Computed values

SevenNet-l3i5 (machine-learned potential) predicts that tetragonal ordered CaSe0.8Te0.2 in I4/m, tetragonal has a mean atomic volume of 27.8 Å^3/atom.
r2SCAN meta-GGA gives Mg5ZnTe3Se3 in R3 a mean atomic volume of 29.1 Å^3/atom.
SevenNet-l3i5+D3(BJ) (machine-learned potential) gives rhombohedral KZn2BO3Cl2 in R32, rhombohedral a mean atomic volume of 20.6 Å^3/atom.
DFT (PBEsol) gives tetragonal HfRh2Fe in P4/mmm, tetragonal (remark: not the ground state) a mean atomic volume of 14.6 Å^3/atom.
HSE06 hybrid DFT predicts that orthorhombic Cu2ZnSnS2Te2 in Fmm2, orthorhombic has a mean atomic volume of 24.3 Å^3/atom.
MACE-MPA-0 (machine-learned potential) gives rhombohedral Sc2InTe in R3m, rhombohedral a mean atomic volume of 25.4 Å^3/atom.
MS-PBEl predicts that SrCa3Mg6Ga2 in R3m has a mean atomic volume of 27.5 Å^3/atom.
SevenNet-l3i5+D3(BJ) (machine-learned potential) gives monoclinic niobium oxydiiodide in C2, monoclinic a mean atomic volume of 26.8 Å^3/atom.
r2SCAN meta-GGA predicts that rhombohedral In4AlN2As3 in R3m, rhombohedral has a mean atomic volume of 21.7 Å^3/atom.
r2SCAN+D3(BJ) gives In2Al2As3N in Amm2 a mean atomic volume of 21.5 Å^3/atom.
DFT (PBEsol) predicts that monoclinic CsNa2SbSeS3 in Cm, monoclinic has a mean atomic volume of 30.0 Å^3/atom.
TM gives tetragonal TiNbGe2As2 in P4mm, tetragonal a mean atomic volume of 16.4 Å^3/atom.
rVV10 gives trigonal Ga3Al3Te2SeS3 in P31m, trigonal a mean atomic volume of 26.0 Å^3/atom.
OFR2 gives monoclinic Ba2CaTaS6 in C2/m, monoclinic a mean atomic volume of 25.0 Å^3/atom.
SCAN+rVV10 predicts that RbKNaAs in F-43m has a mean atomic volume of 29.2 Å^3/atom.
HSE06 hybrid DFT predicts that tetragonal Hf2CO in P4/nmm, tetragonal has a mean atomic volume of 12.1 Å^3/atom.
PET-OMat-S (machine-learned potential) predicts that V8Au in I4/mmm (+1% biaxial strain in the (001) plane) has a mean atomic volume of 14.0 Å^3/atom.
r2SCAN meta-GGA gives HfSeH2 in Pmn21 a mean atomic volume of 12.0 Å^3/atom.
PET-OMat-S (machine-learned potential) gives monoclinic CaMgHfZrN4 in P2/m, monoclinic a mean atomic volume of 12.5 Å^3/atom.
GFN1-xTB (tight binding) predicts that trigonal SnGeSi in P-3m1, trigonal (+3% biaxial strain in the (0001) plane) has a mean atomic volume of 27.1 Å^3/atom.
Stillinger-Weber (force field) gives orthorhombic CdZn3SeTe3 in Amm2, orthorhombic (+0.5% biaxial strain in the (010) plane) a mean atomic volume of 28.4 Å^3/atom.
HISS predicts that rhombohedral ordered Si0.5Ge0.25Sn0.25 in R-3m, rhombohedral has a mean atomic volume of 23.8 Å^3/atom.
MS0 gives rhombohedral MgCdSeTe in R3m, rhombohedral a mean atomic volume of 30.7 Å^3/atom.
HSE06 hybrid DFT predicts that trigonal ordered AlP0.5Sb0.5 in P3m1, trigonal (+1% biaxial strain in the (0001) plane) has a mean atomic volume of 25.0 Å^3/atom.